Calculations on the band of the O-H stretch of hydrogen-bonded OH bonded to Si (one mode per cell) at the reacting site before the step O-HfCl3* + H2Se → O-HfCl2(SeH)* + HCl (earlier: HfCl4 binds at O-H and loses Cl as HCl) on SiO₂(101) (α-cristobalite, 4.9 single silanols/nm²) (1.6 nm² surface cell) with rev-vdW-DF2 (remark: not checked against measurements) yield an infrared intensity (per cell, field normal to the surface) of 120 km/mol.